DFT results

formula & symmetry & method & V/N [Å3/atom] \\
\hline
AlThF7 & P212121 & r2SCAN & 13.8 \\